{"compound": "V_O in low-density a-InGaZnO4 (4.75 g/cm³)", "system": "sample-averaged value", "method": "r2SCAN", "remark": "a learned potential made the glass; not checked against measurements", "minimax barrier for long-range diffusion starting at the lowest-energy site, charge state +2 [eV]": 1.53}
{"compound": "V_O defect in amorphous In-Ga-Zn oxide, In/Ga/Zn = 1/3/2", "system": "sample-averaged value", "method": "HSE06 (relaxed in HSE06)", "remark": "a learned potential made the glass; not checked against measurements", "minimax barrier for long-range diffusion starting at the lowest-energy site, charge state +2 [eV]": 1.62}
{"compound": "interstitial H in a non-crystalline In-Ga-Zn mixed oxide (In:Ga:Zn = 3:1:2 by moles of metal)", "system": "168-atom model no. 5", "method": "HSE06 (relaxed in HSE06)", "remark": "a learned potential made the glass; the activation energy is too high, to judge by measurements; the highest saddle's energy is only estimated", "minimax barrier for long-range diffusion starting at the lowest-energy site, charge state +1 [eV]": 1.23}
{"compound": "O-vacancy defect in an a-In-Ga-O film composition of In:Ga = 1:1 (atomic)", "system": "180-atom model no. 5", "method": "HSE06 (relaxed in HSE06)", "remark": "a learned potential made the glass; not checked against measurements", "minimax barrier for long-range diffusion starting at the lowest-energy site, charge state +2 [eV]": 0.89}